1. SnVHf2Se8 in P-3m1, trigonal: vdW-DF-cx magnetic moment 0.09 μB per atom
2. AlFeBi2O6 in Fm-3m, cubic: TPSS magnetic moment 0.36 μB per atom